HSE06 predicts that a neutral In-on-Zn antisite in ZnInNO (space group Pca21) (32-atom cell) has a computed largest E<sub>g</sub> near the Fermi energy of 1.019 eV and a computed E<sub>gap</sub> (HOMO-LUMO) of 0.000 eV. PBEsol predicts that a Rh-for-Sn substitution in A15 V<sub>3</sub>Sn (space group Pm-3n) (12.5% Rh) has a DOS near E<sub>F</sub> (about ±0.4 eV) of 1.260 states/eV per atom.